DFT results

compound; space group; method; calculated density [g/cm^3]; ΔE vs. competing phases [meV per atom]
Sr2NiIrO6; P2_1/c, #14; r2SCAN+U; 7.12; -40